Simulation summary

r²SCAN gives an O atom (bonded to 1 In, 1 Ga and 1 Zn; 3.68 Å from the defect) at interstitial H (charge -1; as H on metal; nearest metals Zn at 1.7 Å, In at 2.2 Å, In at 2.2 Å, Ga at 2.9 Å and In at 3.3 Å) in low-density a-InGaZnO$_{4}$ model with ρ = 4.75 g·cm⁻³ (remark: such values missed their lab check; a learned potential made the glass; usually not the lowest form at this charge; includes a lasting rearrangement of the glass) a nuclear quadrupole coupling constant C_Q of ¹⁷O of 5.70 MHz and an electric field gradient asymmetry parameter of 0.49.

HSE06 on r²SCAN geometries gives an O atom (bonded to 1 Ga and 2 Zn at 1.81 to 1.93 Å) in amorphous indium gallium zinc oxide with an atomic ratio of In:Ga:Zn = 1:1:2 (melt-quench model no. 5, without defects) (remark: such values missed their lab check; a learned potential made the glass) a nuclear quadrupole coupling constant C_Q of ¹⁷O of 3.77 MHz.

LAK on r²SCAN geometries gives an O atom (bonded to 3 Ga; 2.87 Å from the defect) at an O vacancy holding one H (charge -1; as H on metal; the missing O was bonded to 2 Ga and 2 Zn; nearest metals Ga at 1.8 Å, Ga at 2.2 Å, Zn at 2.4 Å, Zn at 2.6 Å and Zn at 2.9 Å) in amorphous In-Ga-Zn oxide (In:Ga:Zn = 1:3:6) (remark: such values missed their lab check; a learned potential made the glass; metals trap two of the electrons, and in HSE06 such forms are almost never as stable as charge +1) a nuclear quadrupole coupling constant C_Q of ¹⁷O of 5.66 MHz.

HSE06 on r²SCAN geometries gives an O atom (bonded to 3 In and 1 Zn at 2.08 to 2.37 Å) in amorphous indium gallium zinc oxide with an atomic ratio of In:Ga:Zn = 4:2:3 (melt-quench model no. 2, without defects) (remark: such values missed their lab check; a learned potential made the glass) a nuclear quadrupole coupling constant C_Q of ¹⁷O of 3.60 MHz.